DFT results

The band of the bend of OH bonded to Hf (one mode per cell) at the reacting site before the step OH* + MeSO3H → O3SMe* + H2O on hydroxylated monoclinic HfO2(-111) with terminal and bridging OH densities of 2.3 and 2.3 nm⁻² respectively (in-plane cell area of 1.3 nm²) was studied in rev-vdW-DF2 (remark: not checked against measurements), where its integrated IR absorption intensity per cell, polarised along the surface normal equals 23 km/mol.

The band of the symmetric Ru-N stretch of N bonded to two C and two Ru (mixed with the motion of the slab's own bonds; skeletal bend at N bonded to two C and two Ru; one mode per cell) at the reacting site after the step Ti(NMe2)4 → Ti(NMe2)3* + NMe2* on ruthenium(0001) carrying a quarter monolayer of oxygen in hcp hollows, (2×2) (in-plane cell area of 1.0 nm²) was studied in r2SCAN+rVV10 (remark: not checked against measurements; the product may have lower forms), where its integrated IR absorption intensity per cell, polarised along the surface normal equals 0.2 km/mol.